Computed values

[PBEsol] Al3Ru2Mn (P4/mmm, tetragonal), constrained to the MnFe2Al3 lattice: mean distance to the nearest neighbour = 2.480 Å, mean distance from the Ru site to its 8 nearest neighbours = 2.491 Å
[HSE06] Mg2PbCl6 (P-31m, trigonal), strained +2.25% in shear between [1-100] and [11-20]: mean distance to the nearest neighbour = 2.543 Å, shortest distance from Mg to its first shell of neighbours = 2.495 Å, longest distance from Mg to its first shell of neighbours = 2.513 Å
[HSE06] SrHOF (P63mc, hexagonal), strained +4.5% in shear between [1-100] and [11-20]: mean distance to the nearest neighbour = 1.711 Å, shortest distance from Sr to its first shell of neighbours = 2.462 Å, longest distance from Sr to its first shell of neighbours = 3.177 Å
[r2SCAN] RuRh2In3 (I4/mmm), +2.25% biaxial strain in the (001) plane, other dimensions held: mean distance to the nearest neighbour = 2.810 Å, shortest distance from Rh to its first shell of neighbours = 2.810 Å, longest distance from Rh to its first shell of neighbours = 2.826 Å
[HSE06+D3] cinnabar (HgS) (P3221), +4.5% shear strain between [1-100] and [11-20]: mean distance to the nearest neighbour = 2.366 Å, shortest distance from Hg to its first shell of neighbours = 2.365 Å, longest distance from Hg to its first shell of neighbours = 2.368 Å
[r2SCAN] MnSbS2Br (C2/m, monoclinic), -3% biaxial strain parallel to (001), zero out-of-plane strain: mean distance to the nearest neighbour = 2.541 Å, shortest distance from Sb to its first shell of neighbours = 2.501 Å, longest distance from Sb to its first shell of neighbours = 2.947 Å
[r2SCAN] MgCdNi4Ga2 (Cmmm), on the lattice of MgCdPt4Ga2: mean distance to the nearest neighbour = 2.749 Å, mean distance from the Ni site to its 12 nearest neighbours = 2.800 Å
[PBEsol] HgSn2Pb3S6 (C2/m, monoclinic), constrained to the Pb3Sn2HgSe6 lattice: mean distance to the nearest neighbour = 2.727 Å, mean distance from the S site to its 6 nearest neighbours = 2.996 Å
[r²SCAN+rVV10] Ge2TeSe6 (C2/m, monoclinic), +1.6% biaxial strain parallel to (010), zero out-of-plane strain: mean distance to the nearest neighbour = 2.601 Å, shortest distance from Te to its first shell of neighbours = 2.784 Å, longest distance from Te to its first shell of neighbours = 2.808 Å
[HSE06] HgZn5Se3Te3 (P3m1, trigonal), strained +2.25% in shear between [11-20] and [1-100]: mean distance to the nearest neighbour = 2.541 Å, shortest distance from Se to its first shell of neighbours = 2.467 Å, longest distance from Se to its first shell of neighbours = 2.655 Å
[r2SCAN] Cu7W6 (R-3m, rhombohedral), +3% [1-100] uniaxial strain, lateral dimensions fixed: mean distance to the nearest neighbour = 2.494 Å, shortest distance from W to its first shell of neighbours = 2.441 Å, longest distance from W to its first shell of neighbours = 3.109 Å
[r2SCAN] Ti6Co5 (Immm, orthorhombic), constrained to the Co5Al6 lattice: mean distance to the nearest neighbour = 2.418 Å, mean distance from the Ti site to its first shell of neighbours = 2.627 Å
[PBEsol] Na2Zn2GeSn (P-6m2, hexagonal), constrained to the Sr2Zn2GeSn lattice: mean distance to the nearest neighbour = 2.821 Å, mean distance from the Na site to its 12 nearest neighbours = 3.407 Å
[HSE06+D3] 1T-PtS2, strained +6.75% in shear between [11-20] and [0001]: mean distance to the nearest neighbour = 2.364 Å, shortest distance from S to its first shell of neighbours = 2.364 Å, longest distance from S to its first shell of neighbours = 2.374 Å
[HSE06] Mg2HgZnS4 (R3m), on the lattice of Cd2HgZnS4: mean distance to the nearest neighbour = 2.476 Å, mean distance from the Mg site to its 4 nearest neighbours = 2.502 Å
[r2SCAN] Sn5CdO6, nanosheet, -1.6% in-plane biaxial strain: mean distance to the nearest neighbour = 2.161 Å, height between the outermost atoms = 2.425 Å, shortest distance from Cd to its first shell of neighbours = 2.168 Å, longest distance from Cd to its first shell of neighbours = 2.222 Å
[r2SCAN] MoTi2S6, nanosheet, constrained to the W2MoS6 lattice: mean distance to the nearest neighbour = 2.385 Å, height between the outermost atoms = 3.083 Å, mean distance from the Ti site to its 6 nearest neighbours = 2.410 Å
[r2SCAN] Zr3O (P-31c, trigonal), constrained to the Ti3O lattice: mean distance to the nearest neighbour = 2.126 Å, mean distance from the Zr site to its 2 nearest neighbours = 2.128 Å
[r2SCAN] Ag4Hg (Immm, orthorhombic) (remark: doubtful): mean distance to the nearest neighbour = 2.881 Å, lattice constant a = 2.958 Å, lattice constant b = 4.146 Å, lattice constant c = 14.80 Å
[r2SCAN] KAsSe3 (Immm, orthorhombic), constrained to the KAsS3 lattice: mean distance to the nearest neighbour = 2.528 Å, mean distance from the Se site to its first shell of neighbours = 2.323 Å
[PBEsol] Zn2Hg2SeTe3 (P3m1), on the lattice of Cd2Hg2SeTe3: mean distance to the nearest neighbour = 2.728 Å, mean distance from the Zn site to its 4 nearest neighbours = 2.742 Å
[HSE06+D3] MoW2Se6 (P-6m2, hexagonal), +1.5% biaxial strain parallel to (0001), zero out-of-plane strain: mean distance to the nearest neighbour = 2.522 Å, shortest distance from W to its first shell of neighbours = 2.525 Å, longest distance from W to its first shell of neighbours = 2.525 Å
[r2SCAN] AlB2-type NbB2 (P6/mmm, hexagonal), strained +1.5% in shear between [11-20] and [0001]: mean distance to the nearest neighbour = 2.003 Å, shortest distance from B to its first shell of neighbours = 1.792 Å, longest distance from B to its first shell of neighbours = 1.792 Å
[r²SCAN+rVV10] Sn2SiSSe5 (P3m1, trigonal), constrained to the Sn2GeSSe5 lattice: mean distance to the nearest neighbour = 2.622 Å, mean distance from the Si site to its 6 nearest neighbours = 2.506 Å
[HSE06] LiNbO3-type ZnTiO3 (R3c), +1.5% shear strain between [0001] and [1-100]: mean distance to the nearest neighbour = 1.885 Å, shortest distance from Ti to its first shell of neighbours = 1.847 Å, longest distance from Ti to its first shell of neighbours = 1.856 Å
[PBEsol] NiCoFe (Amm2, orthorhombic), constrained to the FePtNi lattice: mean distance to the nearest neighbour = 2.549 Å, mean distance from the Co site to its 12 nearest neighbours = 2.595 Å
[PBEsol] CrIr3 (P63/mmc), +2.25% uniaxial strain along [0001], other dimensions held: mean distance to the nearest neighbour = 2.664 Å, shortest distance from Cr to its first shell of neighbours = 2.669 Å, longest distance from Cr to its first shell of neighbours = 2.690 Å
[r2SCAN] ZrHfPb2O6 (Fm-3m, cubic), constrained to the Pb2HfTiO6 lattice: mean distance to the nearest neighbour = 2.178 Å, mean distance from the Zr site to its 6 nearest neighbours = 2.021 Å
[HSE06] HfVO4 (C2/m), +2.4% biaxial strain in the (001) plane, other dimensions held: mean distance to the nearest neighbour = 1.902 Å, shortest distance from V to its first shell of neighbours = 1.662 Å, longest distance from V to its first shell of neighbours = 1.662 Å
[r2SCAN] GeFe2O4 (Fd-3m), -3% biaxial strain in the (111) plane, other dimensions held: mean distance to the nearest neighbour = 1.842 Å, shortest distance from Fe to its first shell of neighbours = 2.065 Å, longest distance from Fe to its first shell of neighbours = 2.087 Å
[r2SCAN] AgHfSi2 (P4/nmm, tetragonal), constrained to the HfCuSi2 lattice: mean distance to the nearest neighbour = 2.618 Å, mean distance from the Ag site to its 8 nearest neighbours = 2.611 Å
[r2SCAN] HfZrSi2O8 (Pm), on the lattice of HfZrTi2O8: mean distance to the nearest neighbour = 1.819 Å, mean distance from the Si site to its 5 nearest neighbours = 1.826 Å